DFT results

Compound, Symmetry, System, Functional, Result
pyrite-type MgSe2, -, -, r²SCAN+rVV10, bulk elastic modulus 57 GPa
Sc6AsTe2, "P-62m, No. 189", NM calculation, r²SCAN, mean atomic volume 21.8 Å³ per atom